Calculated properties

r2SCAN+rVV10 gives C2H3AgN3O4Re (P-1) an electron band mass of 23.00 m_0. r²SCAN predicts that dysprosium hexacyanocobaltate(III) (P6$_{3}$/mmc, No. 194) (remark: 4f levels left out) has a theoretical band-gap energy of 4.74 eV. r²SCAN predicts that CsHgInF6 (Imma) has an average atomic basin volume of cesium from Bader analysis of 41.5 Å3, an average atomic basin volume of mercury from Bader analysis of 19.0 Å3, an average atomic basin volume of indium from Bader analysis of 11.0 Å3 and an average atomic basin volume of fluorine from Bader analysis of 16.8 Å3. r²SCAN predicts that Cu5Zn6 (Immm) has a color coordinate L* of 92, a CIELAB a* of -2, a CIELAB b* of 30 and a chroma C* of 30. r2SCAN+rVV10 gives PtBi$_{2}$Se (R$\bar{3}$m, No. 166) an electric field gradient (EFG) V$_{zz}$ at bismuth nuclei of 10.8 ×10²¹ V/m², an EFG asymmetry (Bi) of 0.00, an absolute value of eQV_zz/h at the bismuth nucleus of 110 MHz, a frequency of the uppermost Bi NQR line of 18.3 MHz, an electric field gradient (EFG) V$_{zz}$ at selenium nuclei of 4.68 ×10²¹ V/m² and an EFG asymmetry (Se) of 0.00. r²SCAN predicts that Pd$_{2}$CuBi (Fm$\bar{3}$m, No. 225) has a formation enthalpy of -0.12 eV per atom. r2SCAN+rVV10 gives Rb$_{2}$Pb$_{2}$Te$_{3}$ (C2/c, No. 15) a formation enthalpy of -0.80 eV per atom. r²SCAN predicts that Ti$_{4}$GaAl$_{5}$ (P4/m, No. 83) has an electric field gradient (EFG) V$_{zz}$ at titanium nuclei of -2.85 ×10²¹ V/m², an EFG asymmetry (Ti) of 0.84, an absolute value of eQV_zz/h at the titanium nucleus of 17.0 MHz, a frequency of the uppermost Ti NQR line of 3.37 MHz, an electric field gradient (EFG) V$_{zz}$ at gallium nuclei of 8.47 ×10²¹ V/m² and an EFG asymmetry (Ga) of 0.00. r2SCAN shifted to the HSE06 gap gives NiNp$_{3}$O$_{10}$ (P$\bar{1}$, No. 2) a refractive index for 589 nm light polarised at an angle of 49° to the a-axis of 2.28, a refractive index for 589 nm light polarised at an angle of 42° to the a-axis of 2.31 and a n (λ = 589 nm, E at 35° to c) of 2.59. r²SCAN gives Mg2Zn2Ga7 (C2/m) (remark: metallic, and in good metals electrons carry most of the heat) a ratio of bulk modulus to shear modulus of 2.83, a P-wave velocity V$_{P}$ of 3.92 km s⁻¹, a S-wave velocity V$_{S}$ of 1.92 km s⁻¹, an average acoustic velocity of 2.16 km s⁻¹, a Debye temperature T$_{D}$ of 243 K and a minimum lattice contribution to the thermal conductivity of 0.62 W/(m K). r²SCAN gives Zr$_{6}$TiPd (I4/mmm, No. 139) an incompressibility of 100 GPa. In experiments on HgTe (F-43m), the longitudinal speed of sound is 2.76 km/s (298 K). In experiments on HgTe (sphalerite, F-43m), the Debye temperature is 144 K (0 K). r2SCAN+rVV10 gives cinnabar mercury(II) telluride a ratio of bulk modulus to shear modulus of 1.91, a P-wave velocity V$_{P}$ of 2.27 km s⁻¹, a S-wave velocity V$_{S}$ of 1.26 km s⁻¹, an average acoustic velocity of 1.40 km s⁻¹, a Debye temperature T$_{D}$ of 133 K and a minimum lattice contribution to the thermal conductivity of 0.27 W/(m K). r²SCAN predicts that Sc$_{2}$MnCuGa$_{4}$ (Amm2, No. 38) has a C44 of 41.3 GPa, a C55 of 60.5 GPa and a C66 of 85.8 GPa. r2SCAN+U+rVV10 predicts that Cs2MnSnBr6 (Fm-3m) has a magnetic moment of 0.00 μ_B/atom. r2SCAN+rVV10 gives KLiSnBr$_{6}$ (P$\bar{3}$1c, No. 163) a band center ε_4p − E$_{VBM}$ of occupied Br states of -1.12 eV. r²SCAN gives the 99Ru Mössbauer spectrum of NiRu2B2 (P4/mbm) a Ru isomer shift relative to Ru metal of -0.34 mm/s, a quadrupolar coupling constant at the Ru nucleus of 0.19 mm/s, an electric field gradient (EFG) V$_{zz}$ at ruthenium nuclei of 2.49 ×10²¹ V/m² and an EFG asymmetry (Ru) of 1.